DFT results

According to PBEsol+SOC, Eu2H3Cl (#164) (biaxially strained by +2.4% in the (0001) plane, cell otherwise fixed) has a largest spin moment on one atom of 6.591 μB and a largest orbital moment on one atom, in size of 0.109 μB.

At the DFT (LDA) level, BaLa2FeO6 (#148) shows a largest spin moment on one atom of 1.647 μB.

According to DFT (LDA), NiCO5 (P1) (spins 90° spiral) has a largest spin moment on one atom of 0.822 μB and an energy relative to the parallel start of -0.209 meV per Ni atom.

At the optB88-vdW level, K2BaIrO4 (#119) ((001) in-plane biaxial strain of -1%) shows a largest spin moment on one atom of 1.512 μB.

At the PBEsol+U+SOC level, LiMn3O6 (#12) shows a largest spin moment on one atom of 3.833 μB and a largest orbital moment on one atom, in size of 0.015 μB.

According to optPBE-vdW, C18H19Br2FeN6O3S2 (#9) has a largest spin moment on one atom of 0.854 μB.

According to DFT-PBEsol, VSn2O6 (#136) (at the lattice parameters of MoSn2O6) has a largest spin moment on one atom of 0.964 μB and a median energy of the optical transitions of 4.210 eV.

According to HISS, C4H16Cl4FeN2 (#14) has a largest spin moment on one atom of 3.601 μB.

According to DFT (r2SCAN), Cu2MnSiSSe3 (#8) has a largest spin moment on one atom of 4.359 μB and a median energy of the optical transitions of 5.014 eV.

At the DFT-PBEsol level, EuCuSF (P4/nmm) (+1% uniaxial strain along [001]) shows a largest spin moment on one atom of 6.615 μB, an energy relative to the unstrained cell of 0.292 meV/atom and a uniaxial stress, positive in tension of 0.785 GPa.

At the DFT (LDA) level, Mn6Te5S (#146) (+1.6% [11-20] uniaxial strain, lateral dimensions fixed) shows a largest spin moment on one atom of 4.260 μB.

According to sX-LDA, PbFCl-type GdOCl has a largest spin moment on one atom of 6.870 μB.

According to hybrid DFT (HSE06), Ti3VO8 (#71) ((100) in-plane biaxial strain of -0.75%) has a largest spin moment on one atom of 0.984 μB.

According to HLE17, Rb2UBr6 (#225) has a largest spin moment on one atom of 2.298 μB.

At the DFT (r2SCAN) level, cubic perovskite TlNiF3 (biaxially strained by +2% in the (110) plane, cell otherwise fixed) (remark: doubtful: the result may have an error that comes from the set-up or the analysis) shows a largest spin moment on one atom of 1.742 μB.

According to HSE06+D3(BJ), HoSCl (#59) (uniaxially strained by +1.5% along [001]) (remark: doubtful: the run may have ended in a false, metastable or unconverged electronic or spin state) has a largest spin moment on one atom of 3.949 μB.